Computed values

Formula	Symmetry	Case	Method	C<sub>Q</sub>(⁷³Ge) [MHz]	net spin within the atom's Voronoi cell [electrons]
argutite (germania)	-	Y on the Ge site, charge 0, spin 1/2, about Cs symmetry, nucleus: Ge with 6 O at 1.88 to 1.91 Å, 4.28 Å from the atom with the most spin, mean of 2 alike	PBEsol on HSE06 geometries	16.1	-0.001
α-aluminum oxide	R-3c	complex of Ge on the Al site and Ca on the Al site, charge +1, spin 1/2, about C1 symmetry, nucleus: Ge with 6 O at 1.88 to 1.92 Å, part of the defect, 5.3 Å from the atom with the most spin	PBEsol on HSE06 geometries	-3.32	0.000